First-principles data

Q: What does r2SCAN+SOC give for Ti2MoAlN2 (space group Imm2) (at 16 GPa)?
A: The cell volume per atom is 11.2 Å³ per atom.

Task: estimate the DFT-HSE06 result for calcium hafnate (CaHfO3) (space group No. 63).
Answer: maximum zone-centre vibrational frequency of the computational cell 743.5 1/cm

Q: What does PET-OMAD-S+D3(BJ) (machine-learned potential) give for CsKRbIrH6 (space group No. 216)?
A: The Debye temperature from elastic wave velocities is 227.6 K.

Q: What does DFT-HSE06 give for Ba2TiSnO6 (space group No. 225)?
A: The calculated minimum direct energy gap is 4.537 eV.